When monoclinic BeMg<sub>3</sub>SeTe<sub>2</sub>S (space group Cm) is calculated with DFT-PBEsol (remark: doubtful: the cell and its end members may not have kept one structure), the energy of mixing from BeMg3SeTe3 and BeMg3SeS3 in the Cm structure is 82.84 meV/atom.